DFT results

Q: What does r2SCAN + SOC + Boltzmann transport with a constant mean free path give for tetragonal YRh2Ge2 (space group I4/mmm) (geometry optimized at the r²SCAN level) (remark: not checked against measurements)?
A: The transverse orbital magnetoresistance ratio averaged over three axes for field times mean free path of 100 T nm is 0.74 %, the transverse orbital magnetoresistance ratio averaged over three axes for field times mean free path of 1000 T nm is 22 %, the orbital magnetoresistance with field parallel to current (average of three axes, B times mean free path = 100 T nm) is 0.28 % and the orbital magnetoresistance with field parallel to current (average of three axes, B times mean free path = 1000 T nm) is 11 %.

Task: estimate the LAK + Boltzmann transport with a constant mean free path result for Chevrel phase LuMo6S8 (geometry optimized at the r²SCAN level) (remark: not checked against measurements).
Answer: transverse orbital magnetoresistance ratio averaged over three axes for field times mean free path of 100 T nm 1.2 %, transverse orbital magnetoresistance ratio averaged over three axes for field times mean free path of 1000 T nm 28 %, orbital magnetoresistance with field parallel to current (average of three axes, B times mean free path = 100 T nm) 0.45 % and orbital magnetoresistance with field parallel to current (average of three axes, B times mean free path = 1000 T nm) 15 %

Task: estimate the LAK + Boltzmann transport with a constant mean free path result for tetragonal BaMg2Pb2 (space group P4/nmm) (geometry optimized at the r²SCAN level) (remark: not checked against measurements).
Answer: transverse orbital magnetoresistance ratio averaged over three axes for field times mean free path of 100 T nm 2.8 %, transverse orbital magnetoresistance ratio averaged over three axes for field times mean free path of 1000 T nm 130 %, orbital magnetoresistance with field parallel to current (average of three axes, B times mean free path = 100 T nm) 1.1 % and orbital magnetoresistance with field parallel to current (average of three axes, B times mean free path = 1000 T nm) 18 %

Q: What does PBEsol + Boltzmann transport with a constant mean free path give for orthorhombic Sc4BCl6 (space group Pbam) (r2SCAN-relaxed structure, c < a < b) (remark: not checked against measurements)?
A: The transverse orbital magnetoresistance ratio averaged over three axes for field times mean free path of 100 T nm is 0.39 %, the transverse orbital magnetoresistance ratio averaged over three axes for field times mean free path of 1000 T nm is 21 %, the orbital magnetoresistance with field parallel to current (average of three axes, B times mean free path = 100 T nm) is 0.26 % and the orbital magnetoresistance with field parallel to current (average of three axes, B times mean free path = 1000 T nm) is 9.6 %.

Task: estimate the r2SCAN + Boltzmann transport with a constant mean free path result for orthorhombic Ca2Ni3Ge2 (space group Pmma) (relaxed using the r2SCAN functional, b the shortest axis and a the longest) (remark: not checked against measurements).
Answer: transverse orbital magnetoresistance ratio averaged over three axes for field times mean free path of 100 T nm 2.4 %, transverse orbital magnetoresistance ratio averaged over three axes for field times mean free path of 1000 T nm 54 %, orbital magnetoresistance with field parallel to current (average of three axes, B times mean free path = 100 T nm) 1.3 % and orbital magnetoresistance with field parallel to current (average of three axes, B times mean free path = 1000 T nm) 17 %

Task: estimate the HSE06 + Boltzmann transport with a constant mean free path result for cubic HfSn (space group P213) (geometry optimized at the r²SCAN level) (remark: not checked against measurements; the lattice has imaginary phonons at 295 K in one or more functionals).
Answer: transverse orbital magnetoresistance ratio averaged over three axes for field times mean free path of 100 T nm 0.91 %, transverse orbital magnetoresistance ratio averaged over three axes for field times mean free path of 1000 T nm 37 %, orbital magnetoresistance with field parallel to current (average of three axes, B times mean free path = 100 T nm) 0.57 % and orbital magnetoresistance with field parallel to current (average of three axes, B times mean free path = 1000 T nm) 18 %

Task: estimate the r2SCAN + SOC + Boltzmann transport with a constant mean free path result for nisbite (nickel diantimonide) (r2SCAN-relaxed structure, c < a < b) (remark: not checked against measurements).
Answer: transverse orbital magnetoresistance ratio averaged over three axes for field times mean free path of 100 T nm 1.5 %, transverse orbital magnetoresistance ratio averaged over three axes for field times mean free path of 1000 T nm 46 %, orbital magnetoresistance with field parallel to current (average of three axes, B times mean free path = 100 T nm) 0.56 % and orbital magnetoresistance with field parallel to current (average of three axes, B times mean free path = 1000 T nm) 13 %

Q: What does PBEsol + Boltzmann transport with a constant mean free path give for tetragonal KCu2Se2 (space group I4/mmm) (geometry optimized at the r²SCAN level) (remark: not checked against measurements)?
A: The transverse orbital magnetoresistance ratio averaged over three axes for field times mean free path of 100 T nm is 1.0 %, the transverse orbital magnetoresistance ratio averaged over three axes for field times mean free path of 1000 T nm is 43 %, the orbital magnetoresistance with field parallel to current (average of three axes, B times mean free path = 100 T nm) is 0.32 % and the orbital magnetoresistance with field parallel to current (average of three axes, B times mean free path = 1000 T nm) is 5.2 %.

Task: estimate the r2SCAN + SOC + Boltzmann transport with a constant mean free path result for monoclinic La4C5Cl2 (space group C2/m) (relaxed using the r2SCAN functional, b the shortest axis and a the longest) (remark: not checked against measurements).
Answer: transverse orbital magnetoresistance ratio averaged over three axes for field times mean free path of 100 T nm 5.7 %, transverse orbital magnetoresistance ratio averaged over three axes for field times mean free path of 1000 T nm 100 %, orbital magnetoresistance with field parallel to current (average of three axes, B times mean free path = 100 T nm) 2.8 % and orbital magnetoresistance with field parallel to current (average of three axes, B times mean free path = 1000 T nm) 38 %

Q: What does PBEsol + Boltzmann transport with a constant mean free path give for YPdZn (space group Pnma) (r2SCAN structure, axes b < a < c) (remark: not checked against measurements)?
A: The transverse orbital magnetoresistance ratio averaged over three axes for field times mean free path of 100 T nm is 2.1 %, the transverse orbital magnetoresistance ratio averaged over three axes for field times mean free path of 1000 T nm is 52 %, the orbital magnetoresistance with field parallel to current (average of three axes, B times mean free path = 100 T nm) is 1.0 % and the orbital magnetoresistance with field parallel to current (average of three axes, B times mean free path = 1000 T nm) is 19 %.

Task: estimate the r2SCAN + SOC + Boltzmann transport with a constant mean free path result for orthorhombic Hf3As2 (space group Pnma) (relaxed using the r2SCAN functional, b the shortest axis and a the longest) (remark: not checked against measurements).
Answer: transverse orbital magnetoresistance ratio averaged over three axes for field times mean free path of 100 T nm 2.7 %, transverse orbital magnetoresistance ratio averaged over three axes for field times mean free path of 1000 T nm 58 %, orbital magnetoresistance with field parallel to current (average of three axes, B times mean free path = 100 T nm) 0.81 % and orbital magnetoresistance with field parallel to current (average of three axes, B times mean free path = 1000 T nm) 13 %

Q: What does PBEsol + Boltzmann transport with a constant mean free path give for trigonal LaAl2Ge2 (space group P-3m1) (geometry optimized at the r²SCAN level) (remark: not checked against measurements)?
A: The transverse orbital magnetoresistance ratio averaged over three axes for field times mean free path of 100 T nm is 0.79 %, the transverse orbital magnetoresistance ratio averaged over three axes for field times mean free path of 1000 T nm is 37 %, the orbital magnetoresistance with field parallel to current (average of three axes, B times mean free path = 100 T nm) is 0.55 % and the orbital magnetoresistance with field parallel to current (average of three axes, B times mean free path = 1000 T nm) is 27 %.